Simulation summary

Sc₂InAl₂N₅ [Cm]; vdW-DF-cx (remark: doubtful: it includes the strain energy of another functional's geometry); energy of formation: -1.5 eV per atom
BeAlGaO4 [P21/m]; DFT-PBE; energy of formation: -2.5 eV per atom